{"formula": "In2SnSe", "sg": "I-42d, #122", "xc": "r2SCAN+rVV10", "pressure derivative of the highest mode frequency [cm-1/GPa]": 5.2, "Grüneisen parameter γi of the highest-wavenumber mode": 1.12, "lowest Grüneisen parameter among modes from 50 cm-1 upward": -0.6, "B [GPa]": 43}